Simulation summary

Calculations on a platinum-on-copper substitution (site 2 of 2) in intermetallic Ti3Cu2Al2 in I4mm, no. 107 (10% Pt) with DFT-PBEsol yield a density of states within about 0.4 eV of the Fermi level of 0.706 states/eV per atom.

Calculations on a neutral germanium-on-nickel antisite defect (next to 4 Ge, 4 Pt and 2 Si) in ordered PtNiSi0.5Ge1.5 in Pm, no. 6 (32-atom cell) with DFT-r2SCAN yield a density of states within about 0.4 eV of the Fermi level of 0.343 states/eV per atom.

Calculations on Re3MoO12 (rhenium molybdenum oxide) in P4/mmm, no. 123 with DFT-r2SCAN yield a density of states within about 0.4 eV of the Fermi level of 0.208 states/eV per atom.

With DFT-PBE, we obtain for a (010) slab of orthorhombic GePd (5.4 Å film) a density of states within about 0.4 eV of the Fermi level of 0.438 states/eV per atom.

Calculations on ordered Sn0.5GeSi3.5C in Cm, no. 8 with LAK yield a density of states within about 0.4 eV of the Fermi level of 0.081 states/eV per atom.

With SCC-DFTB (tight binding), we obtain for a neutral Ag vacancy (site 1 of 2) in Ag in C2/m (27-atom cell) a density of states within about 0.4 eV of the Fermi level of 0.332 states/eV per atom.

Calculations on Cu substituting for Li in LiAg2 in P-3m1 (1 in 9) with PBE+D4 yield a density of states within about 0.4 eV of the Fermi level of 0.277 states/eV per atom.

With DFT-PBEsol, we obtain for NbWSi4 (niobium tungsten silicide) in P2_1/m, no. 11 a density of states within about 0.4 eV of the Fermi level of 0.257 states/eV per atom.

Calculations on a neutral oxygen self-interstitial in rutile CrO2 (24-atom cell) with LAK yield a density of states within about 0.4 eV of the Fermi level of 0.252 states/eV per atom, a spin polarisation near the Fermi level of 100 %, a net spin moment of the cell of 16 μB and a largest spin moment on one atom of 2.415 μB.

Calculations on SrPdAuGe2 (strontium palladium gold germanide) in F222, no. 22 with vdW-DF-cx yield a density of states within about 0.4 eV of the Fermi level of 0.443 states/eV per atom.

Calculations on a neutral zinc vacancy in C15 HfZn2 in Fd-3m, no. 227 (24-atom cell) with DFT-r2SCAN (remark: doubtful) yield a density of states within about 0.4 eV of the Fermi level of 0.887 states/eV per atom.

Calculations on a cobalt-on-iron substitution in NaFeAs (sodium iron arsenide) in P4/nmm, no. 129 (1 in 8) with DFT-PBEsol yield a density of states within about 0.4 eV of the Fermi level of 0.512 states/eV per atom.

Calculations on Co4SiGe in Pmc21 with rSCAN yield a density of states within about 0.4 eV of the Fermi level of 0.661 states/eV per atom, a spin polarisation near the Fermi level of -39.36 % and a largest spin moment on one atom of 1.066 μB.

Calculations on a neutral thorium vacancy in intermetallic ThAu2Al2 in P4/nmm, no. 129 (30-atom cell) with DFT-PBEsol yield a density of states within about 0.4 eV of the Fermi level of 0.486 states/eV per atom.

Calculations on a neutral W vacancy in WCrO4 in P-421m (24-atom cell) with DFT-PBEsol (remark: doubtful: the average over energy may be far from the value at the Fermi level itself, and can even change the other way) yield a density of states within about 0.4 eV of the Fermi level of 0.258 states/eV per atom and a spin polarisation near the Fermi level of -44.43 %.

Calculations on HfZr2Ti3N6 (hafnium zirconium titanium nitride) in C2/m, no. 12 with optB88-vdW yield a density of states within about 0.4 eV of the Fermi level of 0.379 states/eV per atom.

Calculations on η-N3Ta2 in Pnma, no. 62 with DFT-PBEsol yield a density of states within about 0.4 eV of the Fermi level of 0.275 states/eV per atom.

Calculations on Hf2ZrNbO8 (hafnium zirconium niobium oxide) in C222, no. 21 with DFT (LDA) yield a density of states within about 0.4 eV of the Fermi level of 0.304 states/eV per atom.

With rev-vdW-DF2, we obtain for a neutral tellurium vacancy in CdI2-type Te2Ti (27-atom cell) a density of states within about 0.4 eV of the Fermi level of 0.651 states/eV per atom.

Calculations on a neutral nickel vacancy (4-fold site) in hexagonal Ni2P (27-atom cell) with DFT-PBEsol yield a density of states within about 0.4 eV of the Fermi level of 0.541 states/eV per atom.

With optB88-vdW, we obtain for Ti2WSi6 (titanium tungsten silicide) in C222, no. 21 a density of states within about 0.4 eV of the Fermi level of 0.309 states/eV per atom.

With DFT-r2SCAN, we obtain for TaNbC (tantalum niobium carbide) in P31m, no. 157 a density of states within about 0.4 eV of the Fermi level of 0.388 states/eV per atom.

With DFT-r2SCAN, we obtain for intermetallic LiPt2 in Fd-3m, no. 227 (remark: doubtful) a density of states within about 0.4 eV of the Fermi level of 0.358 states/eV per atom.

With GFN1-xTB (tight binding), we obtain for a neutral carbon vacancy in CGe2Si3 in I-4m2, no. 119 (30-atom cell) a density of states within about 0.4 eV of the Fermi level of 0.330 states/eV per atom.